monoclinic PtPd2NiGe4 (Pm) by GGA-PBEsol -> heat of formation -0.48 eV atom⁻¹
ZrTaS2Te2 (P3m1) by MACE-MPA-0 (machine-learned potential) (remark: doubtful: it includes the strain energy of another functional's geometry) -> heat of formation -0.91 eV atom⁻¹
hexagonal CaCdPH (P6_3mc) by HSE (remark: doubtful: it includes the strain energy of another functional's geometry) -> heat of formation -0.62 eV atom⁻¹
trigonal TiW3Si2C6 (P3m1) by r²SCAN -> heat of formation 0.17 eV atom⁻¹
tetragonal MgSc2ZrO (P4/mmm) by vdW-DF-C09 (remark: doubtful: it includes the strain energy of another functional's geometry) -> heat of formation -1.35 eV atom⁻¹
Ti2TaFe (P4/mmm) by WC (remark: doubtful: it includes the strain energy of another functional's geometry) -> heat of formation -0.19 eV atom⁻¹
monoclinic NaHSe (P2_1/m) by HSE -> heat of formation -0.66 eV atom⁻¹; vs expt.: NaHSe (II, R-3m): formation enthalpy = -27.8 kcal/mol, or -0.402 eV/atom
tetragonal AuZn5 (P4/mmm) by GGA-PBEsol -> heat of formation -0.03 eV atom⁻¹
orthorhombic ZnGa2O4 (Cmcm) by GGA-PBEsol -> heat of formation -1.73 eV atom⁻¹
TaCo4Ge6 (I-42m) by PET-OMat-S (machine-learned potential) -> heat of formation -0.13 eV atom⁻¹
monoclinic VSn2S2Se4 (C2/m) by rev-vdW-DF2 -> heat of formation -0.46 eV atom⁻¹
rhombohedral CoCuSn6 (R-3) by DFT-LDA -> heat of formation 0.12 eV atom⁻¹
monoclinic AuAg (P2_1/m) by MACE-MPA-0 (machine-learned potential) -> heat of formation -0.05 eV atom⁻¹; vs expt.: Ag0.5Au0.5 (alloy, Fm-3m): formation enthalpy = -0.95 kcal/mol (solid solution)
monoclinic Au8Cd3 (C2/m) by GGA-PBEsol -> heat of formation -0.14 eV atom⁻¹
tetragonal Fe3GaCd2 (P4/mmm) by DFT-LDA (remark: doubtful: it relaxed to a cell whose proportions differ from the given one's by over 8%) -> heat of formation 0.20 eV atom⁻¹
rhombohedral ZrTiC (R3m) by GGA-PBEsol -> heat of formation -0.67 eV atom⁻¹